Computed values

rock-salt indium(II) selenide, +1.5% biaxial strain in the (001) plane / r2SCAN (remark: doubtful: the k-mesh, or the interpolation on it, may be too coarse) / volume 25.5 Å³ per atom
Y2Pt2In (space group Immm, orthorhombic) / r2SCAN / volume 22.0 Å³ per atom